B at the Cu(111)/3C-SiC(111) coincidence interface with Si-terminated SiC (lowest-energy interstitial site, 1 solute per 0.72 nm², 13:9 surface-cell coincidence, twist 13.9°, SiC strain -1.4% and -1.4%) was studied in DFT-r2SCAN (remark: not checked against measurements; an idealized interface, with no sites tried inside the SiC), where its segregation energy from interstitial solution in bulk copper (negative when the solute is bound) equals -0.99 eV.